Simulation summary

V6RhSn (Pm-3) by r²SCAN → magnitude of ms(V) with SOC 0.49 μ_B
Bi2IrO6 (P42/mnm, no. 136) by r²SCAN → magnitude of ms(Ir) with SOC 0.51 μ_B
TlNpBr5 (C2/c) by r2SCAN+rVV10 → magnitude of ms(Np) with SOC 2.80 μ_B
YRhSb2 (P4/nmm, no. 129) by r²SCAN → magnitude of ms(Rh) with SOC 0.36 μ_B, total spin magnetic moment with spin-orbit coupling 0.40 μB per formula unit
EuPtBr6 (C2/c) by r2SCAN+rVV10 → magnitude of ms(Eu) with SOC 6.74 μ_B, total spin magnetic moment with spin-orbit coupling 6.90 μB per formula unit
EuPt2InSi (P4/nmm, no. 129) by r²SCAN → magnitude of ms(Eu) with SOC 6.70 μ_B
Mg4MnPt15 (P4/mmm, no. 123) by r²SCAN → magnitude of ms(Mn) with SOC 4.03 μ_B
Fe2PdPt (P4/mmm) by r²SCAN → magnitude of ms(Fe) with SOC 3.28 μ_B, magnitude of ms(Pd) with SOC 0.38 μ_B, magnitude of ms(Pt) with SOC 0.43 μ_B, total spin magnetic moment with spin-orbit coupling 7.08 μB per formula unit
Sr2NpHfS6 (P21/c, no. 14) by r²SCAN → magnitude of ms(Np) with SOC 2.76 μ_B
KBeCmF6 (P21/m, no. 11) by r²SCAN → magnitude of the Cm spin magnetic moment with spin-orbit coupling 6.27 μ_B
TlLuMnSe3 (Cmcm, no. 63) by r2SCAN+rVV10 → magnitude of ms(Mn) with SOC 4.08 μ_B
CuPt2RhO6 (Cmmm) by r²SCAN → magnitude of ms(Cu) with SOC 0.58 μ_B, magnitude of ms(Rh) with SOC 0.31 μ_B, total spin magnetic moment with spin-orbit coupling 1.39 μB per formula unit
MnPtGa (P-62m) by r²SCAN → magnitude of ms(Mn) with SOC 3.96 μ_B, total spin magnetic moment with spin-orbit coupling 4.06 μB per formula unit
CsIrF6 (R-3, no. 148) by r²SCAN → magnitude of ms(Ir) with SOC 0.78 μ_B
Rb3Pa3HfSe8 (R-3m, no. 166) by r2SCAN+rVV10 → magnitude of ms(Pa) with SOC 1.19 μ_B, magnitude of ms(Hf) with SOC 0.21 μ_B
V4Co2Ir3 (C2/m, no. 12) by r²SCAN → magnitude of ms(Co) with SOC 1.18 μ_B
Y6Al2Sn (Immm, no. 71) by r²SCAN → magnitude of ms(Y) with SOC 0.18 μ_B
Cs2NbI4Cl2 (I4/mmm, no. 139) by r2SCAN+rVV10 → magnitude of ms(Nb) with SOC 0.60 μ_B
V6FePt (Amm2, no. 38) by r²SCAN → magnitude of ms(Fe) with SOC 2.57 μ_B, total spin magnetic moment with spin-orbit coupling 1.36 μB per formula unit
Eu4PdPt3 (Pmm2) by r²SCAN → magnitude of ms(Eu) with SOC 6.68 μ_B, total spin magnetic moment with spin-orbit coupling 27.52 μB per formula unit
K3La3USe8 (R-3m, no. 166) by r2SCAN+rVV10 → magnitude of ms(U) with SOC 1.86 μ_B
KHgMn2Cl8 (P-1) by r2SCAN+U+rVV10 → magnitude of ms(Mn) with SOC 4.15 μ_B, total spin magnetic moment with spin-orbit coupling 9.00 μB per formula unit
PbNpIrO6 (P-31c, no. 163) by r²SCAN → magnitude of ms(Np) with SOC 1.01 μ_B, magnitude of ms(Ir) with SOC 0.37 μ_B
C10H8Br2CuI2N2 (C2/c, no. 15) by r2SCAN+rVV10 → magnitude of ms(Cu) with SOC 0.52 μ_B